First-principles data

formula & space group & theory & remark & magnetic moment per atom [μB/atom] \\
\hline
Fe17 Mn6 O32 & P$\bar{1}$ & r2SCAN+U & - & 0.98 \\
La1 O5 Ru1 Si1 & P2$_{1}$/c & r2SCAN & the magnetic order is undecided & 0.12 \\